DFT results

In₂TeS₅ (space group P1), p-type transport by HSE06+SOC => S (300 K, doping 1e+18 cm⁻³) 650 uV/K, S (300 K, doping 1e+19 cm⁻³) 453 uV/K, S (300 K, doping 1e+20 cm⁻³) 268 uV/K, S (300 K, doping 1e+21 cm⁻³) 114 uV/K
Ga₂Yb (space group P6₃/mmc), p-type transport by r²SCAN+SOC (remark: The undoped crystal's own electrons and holes change the coefficient by 10 μV/K or more up to 10²¹ per cm³ at 300 K, up to 10²¹ at 600 K and up to 10²¹ at 900 K, and the second set's often at heavier doping and lower temperature too. Those values, of which some even have their sign reversed, hang on the overlap, and on giving electrons and holes the same relaxation time. r2SCAN can close a real gap) => S (900 K, doping 1e+18 cm⁻³) -72 uV/K, S (900 K, doping 1e+19 cm⁻³) -72 uV/K, S (900 K, doping 1e+20 cm⁻³) -72 uV/K, S (900 K, doping 1e+21 cm⁻³) -77 uV/K